## entrance-channel complex of the gas-phase Ga(C2H5)3 + N2H4 → Ga(NH2NH)(C2H5)2 + C2H6 protolysis, singlet
ωB97X-D3(BJ) results
S_rel (298 K, 1 bar, separated reactants as zero): -168.0 J/(mol K)
Hirshfeld group charge Q of the atoms originating from the first reactant: -0.25 e

## the reaction MoI4* → MoI3* + I* on Si-terminated Mo3Si(110)
r2SCAN+rVV10//rev-vdW-DF2 results
remark: this method puts whole depositions too far uphill
reaction energy E_rxn, non-interacting separate adsorbates: -0.88 eV

## homogeneous gas reaction in which Nb(CH3)3Cl2 and AlH3 swap ligands to yield NbH(CH3)3Cl and AlH2Cl
collision-limit rate theory on PW6B95-D3(BJ)//ωB97X-D3(BJ) results
remark: not checked against measurements; no saddle was found, and the real rate may be far lower
decadic logarithm of an upper limit on the reaction rate constant in cm³ per molecule per second at 100 °C in the high-pressure limit: -9.5
decadic logarithm of an upper limit on the reaction rate constant in cm³ per molecule per second at 200 °C in the high-pressure limit: -9.4
decadic logarithm of an upper limit on the reaction rate constant in cm³ per molecule per second at 300 °C in the high-pressure limit: -9.3
decadic logarithm of an upper limit on the reaction rate constant in cm³ per molecule per second at 400 °C in the high-pressure limit: -9.3

## InGaZnO4 in the amorphous phase, In atom (with a share of the trapped electrons; neighbours O at 2.03, 2.13, 2.44 and 2.56 Å; nearest metal In at 2.98 Å; 3.06 Å from the defect) at interstitial H (charge -1; as a hydroxyl; nearest metals Zn at 2.4 Å, Zn at 2.4 Å, Zn at 2.4 Å, Zn at 2.9 Å and Zn at 3.0 Å)
LAK on r2SCAN geometries results
remark: such values missed their lab check, which had only other elements; a learned potential made the glass; metals trap two of the electrons, and in HSE06 such forms are almost never as stable as charge +1; includes a lasting rearrangement of the glass; the sign means little, as η is near 1
quadrupole coupling constant C_Q of ¹¹⁵In: -421 MHz
EFG tensor asymmetry: 0.92

## clean Cu(111) surface, surface Cu atom (bonded to H and 9 Cu, and to Ge of the adsorbate; 0.1 Å above the adsorbate-free surface's top heavy atom; one of 2 alike) beside intact adsorbed GeH2, coverage 1.14 per nm²
r2SCAN ΔSCF on r2SCAN+rVV10 geometries results
remark: its lab check passed, but had no case like this; at best metastable, as a reacted form is lower
Cu 2p3/2 BE (vs. EF, one-point calibration to experiment): 932.94 eV
Cu 2p3/2 binding energy shift relative to the substrate peak: 0.14 eV
Cu 2p3/2 initial-state shift vs. the substrate line: 0.23 eV
relaxation contribution to the Cu 2p3/2 chemical shift with respect to the substrate peak: -0.09 eV

## MoOCl4* → MoCl4* + O* on Mo-precovered, Si-terminated tetragonal MoSi2(112) (19.4 Mo/nm²), 1.24 nm² cell
RPBE//rev-vdW-DF2 results
remark: the surface itself rearranges; the layer rearranges into a lower form than its reference; an adsorbed state may be short-lived; it may split as it lands; the barrier may be far too high, as the path may not begin at the reactant's lowest pose; only an estimate, as no saddle converged
energy barrier for the surface reaction from the adsorbed initial state: 0.26 eV

## one Mo atom on a free-standing octahedral (1T) ZrS2 monolayer missing one S atom from its upper face
r2SCAN+rVV10 results
remark: this method missed its lab check
maximum binding energy over all sites, relative to the free atom (positive = bound): 3.98 eV
most favorable site energy measured from bulk molybdenum: 2.01 eV
lowest-energy-site energy with respect to an adatom on the pristine monolayer: -0.42 eV

## hydroxylated (-111) surface of monoclinic HfO2, bearing 2.3 terminal and 2.3 bridging OH groups per square nanometre, reaction O-H* + AlEt3 → O-AlEt2* + C2H6 (first ligand exchange), 1.31 nm² cell
rev-vdW-DF2//r2SCAN+rVV10 results
remark: r2SCAN+rVV10 missed its lab check on barriers; other bonds change too
Ea from the adsorbed state: 0.40 eV
apparent activation energy (TS relative to the separated reactants): -1.35 eV
energy barrier of the reverse surface reaction, from adsorbed products: 0.97 eV

## cubic GaAs [F-43m], As-site Ga at a perfect (undissociated) screw dislocation, Burgers vector 1/2⟨110⟩, line along ⟨110⟩, core structure: glide set, reconstructed with a double period, one defect per 16.0 Å of line
HSE06 on r2SCAN geometries results
remark: the same calculation in r2SCAN missed its lab check in Si
Eb to the dislocation (Eb > 0 attractive), EF − E_VBM = 0.17 eV: 1.86 eV
Eb to the dislocation (Eb > 0 attractive), EF − E_VBM = 1.16 eV: 1.20 eV

## cubic AlNi [Pm-3m], Si solute, rich limits set by the pure elements or spontaneous vacancies, ignoring other compounds
DFT-r2SCAN results
remark: this method missed its lab check; this route is in doubt
equilibrium activation energy for diffusion by the Ni vacancy mechanism, relative to its most stable site (Ni-rich limit): 6.12 eV
Ni-rich equilibrium activation enthalpy of diffusion via V_Al, with its most stable site as the zero of energy: 2.88 eV
Al-rich equilibrium activation enthalpy of diffusion via V_Ni, with its most stable site as the zero of energy: 2.95 eV
equilibrium activation energy for diffusion by the Al vacancy mechanism, relative to its most stable site (Al-rich limit): 3.93 eV

## bare NiSi(010), in the setting Pnma, whose b is the shortest axis, surface Ni atom (bonded to 6 Si, and to Si of the adsorbate; 1.3 Å below the adsorbate-free surface's top heavy atom) beside reacted SiH2 (split into SiH (on Ni and Si) and H (on Ni)), coverage 0.89 per nm²
PBEsol ΔSCF on r2SCAN+rVV10 geometries results
remark: its lab check passed, but had no case like this; the thin slab distorts; the surface is metastable, as it has a lower form; its calibration, in a metal, may not carry over; other products may be lower
Ni 2p3/2 BE (vs. EF, one-point calibration to experiment): 853.36 eV

## a-Si3N4 with 4.3 NH2 sites and 4.3 NH sites per nm² of surface, I atom (bonded to Hf; one of 4 alike) of intact adsorbed HfI4, coverage 0.86 per nm²
HSE06 ΔSCF on r2SCAN+rVV10 geometries results
remark: its lab check passed, but had no case like this; one small patch, and a learned potential made the glass; the surface is metastable, as it has a lower form; at best metastable, as a reacted form is lower
BE(I 3d5/2) relative to E_vac of the surface prior to adsorption (single-line experimental calibration): 623.00 eV

## aqueous equilibrium [Ni(H2O)6]²⁺ + P2O7⁴⁻ ⇌ [Ni(P2O7)(H2O)4]²⁻ + 2 H2O, ligand, in any protonation state: pyrophosphate
r2SCAN-D4/SMD//B3LYP-D4 with no outer waters results
remark: the same calculation in ωB97M-V/SMD missed its lab check; the method's mean absolute error on like measurements is 8.8 log units
log stability constant (log₁₀ K) at 25 °C: 30.6

## clean Co(0001) surface, reaction hexyne → C6H9* + H* (by C-H scission; hexyne = 3-hexyne), 0.84 nm² cell, gas at 10 Pa
transition-state theory on optB88-vdW//r2SCAN+rVV10 results
remark: r2SCAN+rVV10 missed its lab check on sticking probabilities; assumes that the H is carried off
log10 of the site-normalized net reaction rate in s⁻¹ at 150 °C, with competing channels neglected: 4.5
log10 of the site-normalized net reaction rate in s⁻¹ at 250 °C, with competing channels neglected: 4.4
log10 of the site-normalized net reaction rate in s⁻¹ at 350 °C, with competing channels neglected: 4.4
log10 of the site-normalized net reaction rate in s⁻¹ at 450 °C, with competing channels neglected: 4.3

## a 6-atom Mg cluster on Si(111), with one H on each top Si atom, lowest flat-lying form
r2SCAN+rVV10 results
min. d(Mg–Mg), intracluster: 3.06 Å
shortest distance to a surface H atom: 2.39 Å
overall charge state of the cluster from Bader charge analysis: 1.02 e
net Hirshfeld spin moment of the cluster: 0.0 μB
adhesion energy relative to the free cluster frozen in its supported geometry (positive = bound): 1.38 eV

## Ti(OMe)4 adsorbed on amorphous SiO2 with 4.1 OH per nm², coverage 0.69 per nm², intact
r2SCAN+rVV10 results
remark: one small patch, and a learned potential made the glass; the surface is metastable, as it has a lower form
adsorption-induced deformation energy of the surface: 2.76 eV
deformation energy of the adsorbate: 1.65 eV
ΔE_int of the deformed adsorbate and slab: -5.85 eV
change in nonlocal dispersion energy on adsorption: -0.47 eV

## CH group replacing one Se atom in a suspended 1T-PtSe2 monolayer
DFT-HSE06 results
remark: a charge is only barely stable
stable charge state at midgap Fermi level: -1 e
maximum stable charge state: 1 e
minimum stable charge state: -1 e

## hydroxylated monoclinic ZrO2(-111) with 4.5 bridging OH nm⁻², HfCl4 adsorbed on a full inhibitor layer of ethanol (bound by EtOH + OH* → C2H5O* + H2O; 4.5 per nm²), less one molecule per cell,, 1.33 nm² cell, gas at 10 Pa
transition-state theory on ωB97M-V//r2SCAN+rVV10 results
remark: not checked against measurements; with estimated vibrations
log₁₀ of the equilibrium fractional surface coverage of the undissociated molecule at 250 °C, reactions excluded: 0.0

## Ru(0001) with 1.0×10¹⁴ Br/cm² on its terrace, etch step *Ru + *Br → RuBr(g) (the Ru is an adatom, and takes Br from the terrace), 1.01 nm² cell
r2SCAN+rVV10 results
remark: not checked against measurements; a structure isn't fully relaxed
energy barrier: 0.43 eV
transition-state energy relative to the adsorbed products: 0.04 eV

## bare CoSi2(111), ending in a Si-Co-Si trilayer, O atom (bonded to O, and to Si and Co of the surface; one of 2 alike) of intact adsorbed O3, coverage 0.91 per nm²
r2SCAN on r2SCAN+rVV10 geometries results
remark: at best metastable, as a reacted form is lower
Bader charge on O in the ground state: -0.76 e
Bader charge of O with the core hole (hole charge included): -0.55 e
increase in the adsorbate's Bader electron population with the core hole (an overestimate of the charge transfer): 0.79

## dissociative electron attachment to gas-phase InH2(NH2) yielding H⁻ and InH(NH2)
B2GP-PLYP-D3(BJ)//ωB97X-D3(BJ) results
remark: not checked against measurements
minimum energy thermochemically required for the reaction at 0 K: 2.46 eV

## an intermediate of the gas-phase ligand exchange ScCl3 + BH3 → ScHCl2 + BH2Cl, singlet, with both the old and the new bonds
ωB97X-D3(BJ) results
scandium–chlorine distance for the bond that the reaction cleaves: 2.43 Å
Mayer bond order for the scandium–chlorine bond that undergoes cleavage in the reaction: 0.60
boron–hydrogen distance for the bond that the reaction cleaves: 1.24 Å
Mayer bond order for the boron–hydrogen bond that undergoes cleavage in the reaction: 0.78
r(Sc–H) for the bond made in the reaction: 2.15 Å
MBO of the Sc–H bond that forms in the reaction: 0.20

## anatase cell of 8 TiO2 units with 2 of its titanium atoms replaced by silicon, one quasi-random cell, stress-free
r2SCAN+rVV10 results
remark: this method missed its lab check; these methods wrongly put other TiO2 phases below rutile
total energy referenced to the rutile polymorph: 20.4 meV per formula unit

## hexagonal Sn5Rh6B2 [P-62m], r2SCAN structure
r2SCAN with spin–orbit coupling + Boltzmann transport with a constant mean free path results
remark: the same calculation in r2SCAN missed its lab check
ordinary Hall coefficient for B ∥ a and ωcτ ≪ 1 at 295 K (RH < 0 for electrons): 4.38 ×10⁻¹⁰ m³/C
ordinary part of the weak-field Hall coefficient at 295 K for H//c (RH < 0 if electron-like): -0.262 ×10⁻¹⁰ m³/C
direction-averaged ordinary low-field Hall coefficient RH at 295 K (negative for electrons): 2.84 ×10⁻¹⁰ m³/C

## 2×1-reconstructed Si(001) with rebonded SB steps, otherwise Cl-terminated, reaction Br* + H* → HBr(g) (recombinative desorption) at two neighbouring rebonded atoms at a step's foot (Si-Br and Ge-H), 4.73 nm² cell
r2SCAN+rVV10 results
remark: the saddle may be that of another motion
ZPE contribution to the activation energy: -0.05 eV

## β-Ga2O3(010) slab in vacuum (10 cation layers, bulk space group C2/m), indexed on a 12.2 × 3.0 × 5.8 Å cell, with 10 H2O taken up on each face per 69 Å² cell
r2SCAN on r2SCAN+rVV10 geometries results
remark: the same calculation in r2SCAN+rVV10 missed its lab check
surface energy σ (mean of both faces, relative to the crystal and free H2O at 0 K): -0.98 J m-2
adsorption energy per H2O relative to the bare film (negative if favorable): -1.081 eV

## amorphous Al2O3 with 7.2 OH per nm², reaction OH* + phenol → OPh* + H2O, 1.11 nm² cell
rev-vdW-DF2//r2SCAN+rVV10 results
remark: not checked against measurements; one patch of a glass that a learned potential made; other bonds change too; the slab has a lower form
reaction energy including product desorption, relative to the separated reactants: -0.47 eV
product desorption energy: 0.16 eV

## wurtzite ZnO with Be on 25% of the cation sites, (0001) film at -3% biaxial strain, one quasi-random Zn36Be12O48 cell, single domain
DFT (LDA) results
remark: the same calculation in r2SCAN+rVV10 missed its lab check; functionals disagree widely
piezoelectric strain coefficient d33,f of a clamped thin film, normal to the film plane: 2.13 pm/V

## gas-phase dissociative electron attachment e⁻ + GaMe(tBu) → Ga(tBu) + CH3⁻
ωB97M-V//ωB97X-D3(BJ) results
remark: not checked against measurements
minimum energy thermochemically required for the reaction at 0 K: 1.39 eV

## amorphous In-Ga-Zn oxide (In:Ga:Zn = 4:1:1), O atom (bonded to 4 In; 2.87 Å from the defect) at interstitial H (charge -1; as a hydroxyl; nearest metals Ga at 2.3 Å, In at 2.4 Å, In at 2.6 Å, Zn at 2.7 Å and In at 2.7 Å)
DFT-r2SCAN results
remark: such values missed their lab check; a learned potential made the glass; metals trap two of the electrons, and in HSE06 such forms are almost never as stable as charge +1
¹⁷O quadrupolar coupling constant C_Q: 2.26 MHz
EFG tensor asymmetry: 0.45

## Er-substituted polar orthorhombic ZrO2 with Er on 6.25% of cation sites and 1.56% of the O sites vacant to compensate it, stress-free, one quasi-random Zr30Er2O63 cell
r2SCAN+rVV10 results
effective coordination of Er atoms: 6.4
mean bond distance of Er to its bonded neighbours: 2.251 Å
effective coordination of Zr atoms: 6.6
mean bond distance of Zr to its bonded neighbours: 2.144 Å
effective coordination of O atoms: 3.4
mean bond distance of O to its bonded neighbours: 2.147 Å

## an O vacancy in amorphous Ga-Zn oxide (Ga:Zn = 1:2), mean over sites
HISS results
remark: a learned potential made the glass; not checked against measurements; in r2SCAN it would probably ionise first at most sites; a larger cell would probably lower r2SCAN's barrier at some sites
lowest single-hop barrier, charge 0, vacancy moving: 1.83 eV